With DFT (PBEsol), we obtain for HfTaCN in R3m, #160 a calculated band gap of 0.00 eV.